Simulation summary

DFT-r2SCAN gives an O atom (bonded to 3 In and 1 Zn at 2.04 to 2.28 Å) in amorphous oxide of In and Zn in the atomic ratio 5:1 (quenched sample no. 6, free of defects) (remark: such values missed their lab check; a learned potential made the glass) a quadrupole coupling C_Q of ¹⁷O of -3.08 MHz and a field-gradient asymmetry η of 0.85.
DFT-r2SCAN gives an O atom (bonded to 2 Ga and 1 Zn at 1.83 to 1.99 Å) in amorphous oxide of Ga and Zn in the atomic ratio 5:1 (quenched sample no. 4, free of defects) (remark: such values missed their lab check; a learned potential made the glass) a quadrupole coupling C_Q of ¹⁷O of 5.49 MHz and a field-gradient asymmetry η of 0.05.
HSE06 on r2SCAN geometries gives an O atom (bonded to 3 Ga at 1.84 to 1.90 Å) in amorphous oxide of Ga and Zn in the atomic ratio 2:1 (quenched sample no. 8, free of defects) (remark: such values missed their lab check; a learned potential made the glass) a quadrupole coupling C_Q of ¹⁷O of 4.50 MHz.
HSE06 on r2SCAN geometries predicts that an O atom (bonded to 3 Ga at 1.82 to 1.95 Å) in amorphous oxide of In and Ga in the atomic ratio 1:2 (quenched sample no. 7, free of defects) (remark: such values missed their lab check; a learned potential made the glass) has a quadrupole coupling C_Q of ¹⁷O of 5.63 MHz.
LAK on r2SCAN geometries gives an O atom (bonded to 2 In and 1 Ga; 3.13 Å from the defect) at interstitial H (charge -1; as H on metal; nearest metals In at 1.8 Å, Ga at 2.4 Å, Ga at 2.9 Å, In at 2.9 Å and Zn at 3.0 Å) in a-In–Ga–Zn–O with cation ratio In:Ga:Zn = 3:2:1 (remark: such values missed their lab check; a learned potential made the glass; usually not the lowest form at this charge) a quadrupole coupling C_Q of ¹⁷O of 5.08 MHz.
HSE06 on r2SCAN geometries predicts that an O atom (bonded to 2 In and 1 Ga; to 2 In and 2 Ga without the defect; 2.49 Å from the defect) at interstitial H (charge -1; as H on metal; nearest metals Ga at 1.6 Å, In at 2.3 Å, In at 2.9 Å, In at 3.5 Å and In at 3.6 Å) in amorphous oxide of In and Ga in the atomic ratio 2:1 (remark: such values missed their lab check; a learned potential made the glass; usually not the lowest form at this charge; includes a lasting rearrangement of the glass) has a quadrupole coupling C_Q of ¹⁷O of 4.83 MHz.
LAK on r2SCAN geometries predicts that an O atom (bonded to 1 In and 3 Ga; 2.77 Å from the defect) at an O vacancy holding two H (charge 0; as two H on metals; the missing O was bonded to 3 Ga and 1 Zn; nearest metals Ga at 1.7 Å, Ga at 2.0 Å, Ga at 2.4 Å, Zn at 2.7 Å and Ga at 3.5 Å) in amorphous In-Ga-Zn oxide (In:Ga:Zn = 1:4:1) (remark: such values missed their lab check; a learned potential made the glass) has a quadrupole coupling C_Q of ¹⁷O of 3.22 MHz.